With r2SCAN+rVV10, we obtain for the etch step (*Si)SiCl3 + HCl(g) → *SiH + SiCl4(g) (HCl breaking the last Si-Si back bond; once the site has reacted with 2 HCl) on Si(111), with one H on each top Si atom (1.15 nm² cell) (remark: not checked against measurements) an initial-state adsorption energy E_ads (negative values indicate binding) of -0.18 eV and a lowest reaction energy found among the sites, separated reactants to separated products of -1.32 eV.

Calculations on 2-atom iridium cluster on the (111) surface of aluminum (most stable structure found, including reactions with the surface) with r2SCAN+rVV10 (remark: it reacts with the surface, and a lower structure may well be missing) yield a minimum Ir-Ir interatomic distance in the cluster of 2.81 Å, a nearest-neighbor distance to a surface Al atom of 2.31 Å, a Hirshfeld-partitioned net spin moment on the supported cluster of 0.0 Bohr magnetons and a metal–support adhesion energy of the whole cluster, with the free cluster held in its adsorbed shape (positive if bound) of 11.69 eV.

With ωB97X-D3(BJ), we obtain for gaseous MoPhF5⁻ (doublet, anion of: pentafluoro(phenyl)molybdenum) a lowest Hirshfeld spin population on a single F atom of -0.01 and a maximum Hirshfeld spin population ρ_s(F) of 0.07.

Calculations on reacted atomic O (turned into FO (with F from the slab, on Al)) on fluorinated α-Al2O3(0001) surface with 15.3 bridging F atoms per nm² (adsorbed at an areal density of 0.73/nm²) with r2SCAN on r2SCAN+rVV10 geometries (remark: other products may be lower) yield a vacuum-level shift upon adsorption (vs. the adsorbate-free surface) of 0.06 eV.

With r2SCAN-D4//ωB97X-D3(BJ), we obtain for the gas-phase dissociative ionization e⁻ + MgCpH → MgH⁺ + Cp + 2 e⁻ (remark: not checked against measurements) a 0 K thermochemical threshold energy of 10.59 eV.

Calculations on gaseous In(EtCp)Me (name: (ethylcyclopentadienyl)(methyl)indium) with ωB97X-D3(BJ) yield a net atomic charge of indium in the Hirshfeld scheme of 0.35 e, a Hirshfeld partial charge on the C5H4Et ligand of -0.21 e, a Hirshfeld charge of the methyl ligand of -0.14 e, a Hirshfeld N_α − N_β for the In atom of 0.54, a Hirshfeld spin population on the ethylcyclopentadienyl ligand of 0.19 and a net Hirshfeld spin population (α − β) on Me of 0.28.

Calculations on a Zn atom (bonded to 4 O; 3.95 Å from the defect) at an O vacancy holding one H (charge +1; as H on metal; the missing O was bonded to 2 In and 1 Ga; nearest metals Ga at 1.9 Å, In at 2.4 Å, In at 2.9 Å, Zn at 3.3 Å and Zn at 4.0 Å) in a-InGaZnO4 at a low density of 4.75 g/cm³ with r²SCAN (remark: not checked against measurements; a learned potential made the glass; without the cell's charged background, about 0.2 eV higher per unit of positive charge; with the core hole its sign may differ) yield an initial-state zinc 1s core-electron binding energy minus its mean value in the film without defects of -0.04 eV and an initial-state Zn 1s core-level shift (CLS) from the same atom's binding energy in the pristine structure of 0.04 eV.

Calculations on the hydrolysis of the Ge-Ge bond in Ge(GeH3)2F-GeH3 (a cluster model of germanium) in aqueous solution (neat H₂O, direct path not via an adduct, 3 added explicit H₂O) with r2SCAN-D4/SMD//B3LYP-D4 (remark: this method missed its lab check; a lower path may exist; ωB97M-V's barriers for Ge and SiGe are far above those from measured etch rates) yield a ΔG‡(25 °C, largest rise from reactants or any earlier minimum) of 146.2 kJ mol⁻¹ and a log10 of the reaction rate per bond in 1/s from the Eyring equation for pure water at 25 °C of -12.8.

With r²SCAN, we obtain for the F-43m InP host with germanium incorporated at 3.7% of the phosphorus lattice positions (7.3×10²⁰ cm⁻³) (neutral dopant repeated periodically, cell clamped at the dopant-free r2SCAN+rVV10 lattice, SO coupling ignored) (remark: not checked against measurements) a computed intrinsic band gap of the host material of 1.083 eV.

Calculations on an overlayer of CHC species on the ScSi(010) slab terminated by both Sc and Si atoms (bulk axes c < a < b) (1.16 nm² surface supercell) with optB88-vdW//rev-vdW-DF2 (remark: not checked against measurements; the surface itself rearranges; at best metastable in rev-vdW-DF2) yield an average formation energy per adsorbate at a coverage of 9.5 nm⁻², relative to gas-phase CH4 and H2 of 3.50 eV.

With DD-RSH-CAM, we obtain for C(Mo) in 2H-MoSe2 in P63/mmc, No. 194 (remark: a charge may not be stable) a luminescence band width at room temperature for capture of an electron by the defect with charge 0 of 0.23 eV.

With LAK on r2SCAN geometries, we obtain for a Ga atom (bonded to 4 O; 3.37 Å from the defect) at an O vacancy holding two H (charge +2; as one H on metal and a hydroxyl; the missing O was bonded to 2 In, 1 Ga and 1 Zn; nearest metals Ga at 1.8 Å, In at 2.2 Å, Zn at 2.5 Å, In at 2.5 Å and In at 3.6 Å) in amorphous multicomponent oxide with In, Ga and Zn cations in a mole ratio of 2:3:1 (remark: such values missed their lab check; a learned potential made the glass) a ⁷¹Ga quadrupole coupling C_Q (eQV_zz/h) of 12.1 MHz.